First-principles data

tetragonal potassium hexaiodotellurate (space group I4/m, No. 87) (on the lattice of K2TeAt6) was studied in DD-RSH-CAM, where its calculated smallest direct gap equals 3.173 eV.
Within DFT-r2SCAN, Hf2N2Se (space group Immm) is found to have a calculated smallest direct gap of 2.396 eV.